{"formula": "intermediate in the aqueous cleavage of the Si-Si bond of Si(OSiH3)2(SiH3)-SiH3 (a cluster model of silicon under its native oxide) by water", "case": "3 further explicit waters, in pure water, direct path with no adduct; at this point: with the bond broken and a new group on the center", "xc": "ωB97M-V/SMD//B3LYP-D4", "intrinsic atomic orbital charge on the central Si [e]": 1.52, "intrinsic atomic orbital charge on the leaving Si [e]": -0.22}
{"formula": "InGaZnO4", "sg": "P2/m", "case": "Se on O's site, Ga and Zn ordered in rows, charge +3, spin 1/2, on the O site with 1 Ga and 3 In at a mean 2.15 Å, about C1 symmetry, nucleus: Se with 1 O at 1.84 Å, 2 In at 2.50 to 2.89 Å and 1 Ga at 2.63 Å, part of the defect and with the most spin", "xc": "PBEsol on HSE06 geometries", "remark": "this charge is never the stable one", "net spin on the atom (in its Voronoi cell) [electrons]": 0.421}
{"formula": "bimolecular oxidative-addition reaction between MoI4(g) and SiH4(g) producing MoH(SiH3)I4(g)", "xc": "ωB97X-D3(BJ)", "Hirshfeld charge on the Mo in the first reactant [e]": 0.34, "Si-H distance (reacting bond in the second reactant) [Å]": 1.48, "Si-H Mayer bond order (reacting bond in the second reactant)": 0.96, "Hirshfeld charge on the Si in the second reactant [e]": 0.29}
{"formula": "amorphous In-Ga-Zn oxide (In:Ga:Zn = 2:1:2)", "case": "Zn atom (bonded to 4 O; 2.88 Å from the defect) at an O vacancy (charge +2; the missing O was bonded to 2 In and 2 Zn; nearest metals Zn at 1.8 Å, In at 2.3 Å, Zn at 2.9 Å, In at 2.9 Å and Zn at 3.2 Å)", "xc": "HSE06 on r2SCAN geometries", "remark": "such values missed their lab check; a learned potential made the glass", "quadrupole coupling C_Q of ⁶⁷Zn [MHz]": -14.9}
{"formula": "H_i near the interfaces of the Hf0.5Zr0.5O2/SiO2/Si(001) stack", "case": "1.0 Å into the Si from interface 1, the upper (001) face of Si against SiO2, bonded to 2 Si at charge +1, bonded to 1 Si at charge -1", "xc": "HSE", "remark": "one site in one model; a metastable level; a lower state of another sort isn't counted; this method missed its lab check", "vertical level above valence band of Si (charge 0 to +1) [eV]": 0.85, "relaxation energy after the vertical transition (charge 0 to +1) [eV]": 0.24, "mass-weighted displacement ΔQ between the charge states (+1/0) [amu^½ Å]": 1.5}
{"formula": "an isolated pair of neutral La and Hg atoms", "case": "lowest electronic state found, classical scattering by the repulsive part of the potential, by centre-of-mass energy", "xc": "scalar-relativistic PBE0", "remark": "not checked against measurements", "momentum-transfer cross section (at 100 eV) [Å²]": 5.99, "momentum-transfer cross section (at 300 eV) [Å²]": 3.91, "momentum-transfer cross section (at 1000 eV) [Å²]": 2.31, "momentum-transfer cross section (at 3000 eV) [Å²]": 1.30}
{"formula": "wurtzite gallium nitride", "case": "nearest-neighbor V_Ga–B_Ga pair, charge -2, spin 1/2, about C1 symmetry, nucleus: Ga with 4 N at 1.93 to 2.00 Å, 2.0 Å from the atom with the most spin", "xc": "HSE", "remark": "the isotropic part lacks core polarization", "isotropic ⁶⁹Ga hyperfine coupling a [MHz]": -95.4, "axial ⁶⁹Ga hyperfine coupling b (A∥ = a + 2b) [MHz]": -2.99}
{"formula": "hydroxylated monoclinic HfO2 (-111) facet with 2.3 terminal OH and 2.3 μ-OH groups per nm²", "case": "C atom (bonded to H, 2 C and Hf; one of 8 alike) of intact adsorbed Hf(MeCp)2Me(OMe), coverage 0.76 per nm²", "xc": "r2SCAN+rVV10", "bond length C-H [Å]": 1.08, "shortest bond length C-C [Å]": 1.41, "longest bond length C-C [Å]": 1.42, "bond length C-Hf [Å]": 2.51, "height above the adsorbate-free surface's top heavy atom [Å]": 4.0}
{"formula": "Ni(Me-amd)2/AlCl3/H2 thermal ALD sequence for NiAl on the Al/Ni-terminated NiAl(110) surface", "case": "doses: 10 Pa for 2 s then 100 Pa for 10 s then 100 Pa for 10 s, with 5 s purges, Me-amd: N,N'-dimethylacetamidinate", "xc": "a mean-field microkinetic model on RPBE//rev-vdW-DF2 (worse than guessing on published processes)", "remark": "this model missed its lab check; growth from the precursor alone may be false; the precursor already loosens a ligand as it lands; the model has no sink for the precursor's carbon, so any that stays limits growth; unlimited, CVD-like growth from an endless supply of gas, off the film's composition, with solid C favoured", "net Al growth per cycle (300 °C) [atoms/nm²]": 0.00, "net Ni growth per cycle (300 °C) [atoms/nm²]": 7.1}
{"formula": "C6H6 adsorbate on Mo(321)", "xc": "r2SCAN+rVV10//rev-vdW-DF2", "remark": "the same calculation in rev-vdW-DF2 missed its lab check", "adsorption energy (negative if bound) [eV]": -2.82, "formation energy (against CH4(g) and H2(g)) [eV]": 4.45}
{"formula": "C", "sg": "Fd-3m", "case": "interstitial Pt, with the pure elements as reservoirs", "xc": "HSE", "remark": "a lower state may be missing; a hybrid suits this metal reservoir poorly; not checked against measurements", "formation energy with Fermi level at valence band top (charge +2) [eV]": 20.45}
{"formula": "a-SiCN:H (21 at.% H, Si46N32C26H28)", "case": "reaction Si-H + NH3 → Si-NH2 + H2 of one molecule with one Si-H bond, at one 1.47 Å bond picked as typical, with the attacked Si bonded to 1 H, 2 N and 1 C, and the leaving H to 1 Si", "xc": "r2SCAN on r2SCAN+rVV10 geometries", "remark": "the same calculation in r2SCAN+rVV10 missed its lab check on reaction energies; the glass is a bond-switching model; this glass's gap and easiest reactions may be those of defects", "reaction energy (from the free gas and the empty glass, with the by-product removed to the gas, negative if favourable) [eV]": 0.28}
{"formula": "acid hydrolysis of the Si–N bond in the SiCN cluster model Si(CH2SiH3)(OH)2-NHSiH3 by aqueous H3O⁺", "case": "3 further explicit waters, etchant at 1 mol/L, associative path", "xc": "LC-ωPBE-D3(BJ)/SMD//B3LYP-D4", "remark": "this method missed its lab check; ωB97M-V's Si-N barriers are far below those from measured etch rates", "Gibbs energy barrier at 25 °C (largest rise from the reactants or any minimum reached first) [kJ/mol]": 45.5, "log10 of the Eyring rate per bond in s⁻¹ (25 °C, 1 mol/L of etchant)": 4.8}
{"formula": "H-transfer step from adsorbed NHN to the Ru(10-11) surface, NHN* → N2* + H*", "xc": "rev-vdW-DF2", "remark": "this method missed its lab check", "activation barrier from the adsorbed reactant [eV]": 0.85}
{"formula": "neutral Cd atom interacting with a neutral Hf atom in vacuum", "case": "lowest electronic state found, head-on collision, by centre-of-mass energy", "xc": "scalar-relativistic MP2", "remark": "not checked against measurements", "distance of closest approach (at 300 eV) [Å]": 0.962}
{"formula": "Cr(CO)6 on unpassivated, bare Cu(111)", "case": "coverage 1.14 per nm², intact", "xc": "r2SCAN+rVV10", "remark": "at best metastable, as a reacted form is lower in r2SCAN+rVV10", "deformation energy of the surface [eV]": 0.00, "deformation energy of the adsorbate [eV]": 0.01, "interaction energy of the deformed adsorbate and surface [eV]": -0.45, "nonlocal dispersion term of the adsorption energy [eV]": -0.39}
{"formula": "O-transfer step from adsorbed CCO to the Co(0001) surface, CCO* → C2* + O*", "xc": "RPBE//rev-vdW-DF2", "remark": "not checked against measurements", "reaction energy (each species adsorbed separately) [eV]": 0.59}
{"formula": "amorphous In-Zn oxide (In:Zn = 1:5)", "case": "O atom (bonded to 4 Zn at 1.90 to 2.01 Å), defect-free, quenched sample 1", "xc": "HSE06 on r2SCAN geometries", "remark": "such values missed their lab check; a learned potential made the glass", "quadrupole coupling C_Q of ¹⁷O [MHz]": -1.19}
{"formula": "amorphous oxide with a metal composition of In:Ga:Zn = 5:1:6", "case": "In atom (neighbours O at 2.11, 2.16, 2.18, 2.23, 2.31 and 2.36 Å; nearest metal Zn at 2.95 Å; 4.38 Å from the defect) at an O vacancy (charge +1; the missing O was bonded to 1 In, 1 Ga and 1 Zn; nearest metals Ga at 1.8 Å, Zn at 2.1 Å, In at 2.4 Å, Zn at 3.3 Å and Zn at 3.8 Å)", "xc": "r²SCAN", "remark": "a learned potential made the glass; it may ionize in a larger cell; this form is never the stable one in HSE06", "net s spin on the atom (in its PAW sphere) [electrons]": 0.002, "net p spin on the atom (in its PAW sphere) [electrons]": 0.001, "net d spin on the atom (in its PAW sphere) [electrons]": 0.000}
{"formula": "gas-phase dissociation GaCl3(OMe2)⁻ (in loosely held pieces) → GaCl2(OMe2)⁻ (as loosely held pieces) + Cl", "xc": "ωB97M-V//ωB97X-D3(BJ)", "remark": "not checked against measurements", "dissociation energy at 0 K [eV]": 2.90}
{"formula": "gaseous MnCp(NH2)", "case": "name: amido(cyclopentadienyl)manganese", "xc": "ωB97M-V without VV10//ωB97X-D3(BJ)", "remark": "not checked against measurements", "mean static electronic polarizability [Å³]": 13.5}
{"formula": "Si DB backed by three Si atoms near the Si(001)/HfSiO4 interface", "case": "0.5 Å into the Si from interface 2, the lower (001) face of Si against HfSiO4, total charge 0, reaction: Si-H → bare Si + H in a nearby bond", "xc": "HISS + transition-state theory with a kT/h prefactor", "remark": "one path at one site in one model; the same calculation in HSE06 missed its lab check", "log10 of the zero-point-corrected forward rate per second (at 125 °C)": -21.7, "log10 of the zero-point-corrected forward rate per second (at 400 °C)": -7.3, "log10 of the zero-point-corrected reverse rate per second (at 125 °C)": 4.8, "log10 of the zero-point-corrected reverse rate per second (at 400 °C)": 8.4}
{"formula": "gas-phase oxidative addition WCp2 + CH4 → WH(CH3)Cp2", "xc": "PBE0-D3(BJ)//ωB97X-D3(BJ)", "remark": "the same calculation in ωB97M-V missed its lab check on activation energies; strong spin-orbit coupling is left out", "activation enthalpy at 298 K (from separated reactants, triplet path) [kJ/mol]": 160.0}
{"formula": "amorphous In-Zn oxide (In:Zn = 5:1)", "case": "In atom (bonded to 6 O at 2.07 to 2.34 Å), defect-free, quenched sample 2", "xc": "LAK on r2SCAN geometries", "remark": "such values missed their lab check, which had only other elements; a learned potential made the glass", "quadrupole coupling C_Q of ¹¹⁵In [MHz]": 243}